[r2SCAN] InB3O6 (C2): heat of formation = -2.37 eV per atom
[r²SCAN+rVV10] Sr8Sb5At (I-4): heat of formation = -1.35 eV per atom
[r2SCAN] Tm2O2Se (thulium oxyselenide) (P-3m1): heat of formation = -3.50 eV per atom
[r²SCAN+rVV10] CsCl-type strontium telluride (Pm-3m): heat of formation = -1.79 eV per atom
[r²SCAN+rVV10] K6Te2Se (Immm): heat of formation = -1.23 eV per atom
[r2SCAN] PdPt15Cu4 (P4/mmm): heat of formation = -0.12 eV per atom
[r2SCAN] PdGaGe (F-43m): heat of formation = -0.32 eV per atom
[r2SCAN] Rb2TlInF6 (Fm-3m): heat of formation = -2.72 eV per atom
[r2SCAN] LaCu2Zn (Pnma): heat of formation = -0.23 eV per atom
[r2SCAN] Cr2CoIr (Pmm2): heat of formation = 0.01 eV per atom
[r2SCAN] TaCrB4 (P6/mmm): heat of formation = -0.56 eV per atom
[r²SCAN+rVV10] C13H10CuN2O6 (P-1): heat of formation = -0.38 eV per atom
[r²SCAN+U] AcFe3(BO3)4 (R32): heat of formation = -2.49 eV per atom
[r²SCAN+U] RbNi2F6 (Fd-3m): heat of formation = -2.34 eV per atom
[r²SCAN+rVV10] C18H15N5O (P-1): heat of formation = -0.05 eV per atom
[r2SCAN] Cu4Se3Br (Pmn2_1): heat of formation = -0.23 eV per atom